{"formula": "KRbLaYTe2S2", "sg": "P2/m, no. 10", "xc": "r2SCAN+rVV10", "remark": "doubtful: the cell and its end members may not have kept one structure", "energy of mixing from KRbLaYTe4 and KRbLaYS4 in the P2/m structure [meV/atom]": 45.48}